the attack of water on Si(OH)3-OHf(OH)3 (a cluster representing hafnium silicate) that breaks the Si–O bond in aqueous solution (+3 explicit H2O, pure H2O, associative, not the lowest path found) was studied in r2SCAN-D4/SMD//B3LYP-D4 (remark: this method missed its lab check; the metal has fewer neighbors than in many solids, so may react far more easily than its film; the metal may hold too few waters; forms with a further bridge, which can be much lower, were left out), where its Gibbs energy barrier at 25 °C (largest rise from the reactants or any minimum reached first) equals 84.8 kJ/mol.
Within ωB97X-D3(BJ), the TS of the ligand exchange PtCl2(CO)2(g) + AlI3(g) → PtClI(CO)2(g) + AlClI2(g) (via the spin-singlet route) is found to have a Pt-Cl distance (breaking bond) of 2.49 Å, a Pt-Cl Mayer bond order (breaking bond) of 0.41, a Al-I distance (breaking bond) of 2.55 Å, a Al-I Mayer bond order (breaking bond) of 0.82, a Pt-I distance (forming bond) of 2.87 Å and a Pt-I Mayer bond order (forming bond) of 0.36.
Ni_Ti in rocksalt titanium monocarbide (Fm-3m) was studied in DFT-PBEsol (remark: not checked against measurements), where its relaxation volume equals -2.9 Å³, its slope of the formation energy with tensile biaxial strain in the (001) plane equals 74 meV/% and its slope of the formation energy with tensile strain under uniaxial stress along [100] equals 30 meV/%.
Within rev-vdW-DF2//r2SCAN+rVV10, GaMe2(OiPr) adsorbed on α-cristobalite SiO2(101) with 4.9 single silanols per nm² (coverage 0.61 × 10¹⁴ cm⁻², molecular state) (remark: the same calculation in r2SCAN+rVV10 missed its lab check; counts from the monomer, though the vapour can be largely dimers) is found to have an adsorption energy (negative if bound) of -1.27 eV.
An O atom (bonded to 2 In and 1 Zn; 3.60 Å from the defect) at interstitial H (charge -1; as a hydroxyl; nearest metals Zn at 2.3 Å, Ga at 2.5 Å, In at 2.5 Å, Zn at 2.7 Å and Ga at 2.8 Å) in amorphous mixed oxide of indium, gallium and zinc in the atomic proportions 4:1:1 was studied in LAK on r2SCAN geometries (remark: such values missed their lab check; a learned potential made the glass; it may ionize in a larger cell; metals trap two of the electrons, and in HSE06 such forms are almost never as stable as charge +1), where its quadrupole coupling C_Q of ¹⁷O equals 3.75 MHz.
the gas-phase dissociation SnMe2(tBu) → SnMe2 + tBu was studied in ωB97M-V//ωB97X-D3(BJ) (remark: not checked against measurements), where its bond dissociation energy at 0 K equals 1.28 eV.
Within rev-vdW-DF2, the reaction MoCp(CO)2(NO)* → MoCp(CO)2* + NO* on Mo(110) precovered with 1.1 (Cp) per nm² (slab cell with a surface area of 1.75 nm²) (remark: this method missed its lab check on clean surfaces' barriers; only an estimate, as no saddle converged; the clean surface's value is doubtful) is found to have an energy of the transition state less that on the clean surface, both relative to the gas of -0.04 eV.
A surface O atom (bonded to H and Hf, and to Hf of the adsorbate; 0.1 Å above the adsorbate-free surface's top heavy atom) beside the adsorbed product of the step O-HfBr3* + H2O → O-HfBr2(OH)* + HBr (earlier: HfBr4 binds at O-H and loses Br as HBr) on hydroxylated monoclinic HfO2(-111) surface (2.3 terminal OH/nm², 2.3 bridging OH/nm²) (adsorption density 0.76 nm⁻²) was studied in r2SCAN on r2SCAN+rVV10 geometries (remark: the product may have lower forms), where its Bader charge of O (ground state) equals -1.30 e and its Bader charge of O (with the core hole, counting its charge) equals -0.83 e.
A Zn atom (neighbours O at 1.96, 1.96, 2.02 and 2.06 Å; nearest metal Zn at 2.79 Å; 4.03 Å from the defect) at an O vacancy (charge +1; the missing O was bonded to 2 Ga and 1 Zn; nearest metals Zn at 1.8 Å, Ga at 1.9 Å, Ga at 2.3 Å, Zn at 2.8 Å and Ga at 3.4 Å) in amorphous oxide of Ga and Zn in the atomic ratio 1:2 was studied in DFT-r2SCAN (remark: not checked against measurements; a learned potential made the glass; it may ionize in a larger cell; the isotropic part lacks core polarization; this form is never the stable one in HSE06), where its isotropic ⁶⁷Zn hyperfine coupling equals 21.5 MHz, its principal ⁶⁷Zn hyperfine value (smallest in size) equals 20.2 MHz, its principal ⁶⁷Zn hyperfine value (middle in size) equals 21.2 MHz and its principal ⁶⁷Zn hyperfine value (largest in size) equals 22.9 MHz.
Within RPBE//rev-vdW-DF2, an adlayer of cod on Pt(111) (1.69 nm² cell, cod: 1,5-cyclooctadiene) (remark: not checked against measurements; a forced packing, past saturation) is found to have a mean adsorption energy per adsorbate (negative if bound) (3.5 per nm²) of 0.59 eV and a mean adsorption energy per adsorbate (negative if bound) (4.1 per nm²) of 1.54 eV.
Within HSE06-D3(BJ)//r2SCAN+rVV10, the reaction O-H* + Ru(tmm)(CO)3 → O-Ru(CO)3(tmm·H)* (Ru(tmm)(CO)3 = tricarbonyl(trimethylenemethane)ruthenium) at a full inhibitor layer of butanethiol (bound by BuSH + OH* → C4H9S* + H2O; 3.0 per nm²) on hydroxylated monoclinic ZrO2(-111), with 4.5 bridging OH per nm² (1.33 nm² cell) (remark: not checked against measurements; other bonds change too) is found to have a reaction energy (from the separated reactants to the adsorbed products) of 0.04 eV.
Within PBE0-D3(BJ), the gas-phase reaction InCl2(NEt2) → InCl2 + NEt2 (remark: not checked against measurements) is found to have a bond dissociation enthalpy at 298 K of 214.9 kJ/mol and a reaction entropy at 298 K and 1 bar of 179 J/(mol K).